DFT results

Be2SnGeP4 (I-4) was studied in r²SCAN, where its formation energy per atom equals -0.30 eV/atom.